HfTi3N4 [I4/mmm]
functional: LDA
remark: doubtful: it includes the strain energy of another functional's geometry
ΔHf: -2.14 eV per atom

ordered Hg0.6Zn0.4Te [I-4m2]
functional: LDA
remark: doubtful: it includes the strain energy of another functional's geometry
ΔHf: -0.21 eV per atom